Computed values

* Na<sub>2</sub>O (space group P4<sub>2</sub>/mnm, tetragonal): HSE06 hybrid DFT unit-cell edge length a 5.206 angstrom, c 3.643 angstrom, D<sub>calc</sub> 2.084 g/cm^3, ⟨d<sub>NN</sub>⟩ 2.283 angstrom, mean Na–neighbor distance (3 nearest neighbors) 2.292 angstrom [measured: Na2O (Fm-3m): density 2.395 g/cm³]
* Mo<sub>3</sub>WSe<sub>6</sub>Te<sub>2</sub> (space group Pm, monoclinic), neutral tungsten-on-tellurium antisite defect (W<sub>Te</sub>) (next to 2 Mo and 1 W), pure-element reservoirs, 24-atom supercell: HSE06 hybrid DFT (remark: doubtful: it includes the strain energy of another functional's geometry) formation energy E<sub>f</sub> 5.48 eV